With DD-PBE0 on HSE06 geometries, we obtain for the Pt_{Si}–B_{Si} center in diamond cubic silicon (charge 0, spin 1/2, about C3v symmetry, nucleus: Si with 4 Si at 2.35 to 2.40 Å, 3.64 Å from the atom with the most spin, mean of 3 alike) a Voronoi spin population of the atom of 0.040 electrons.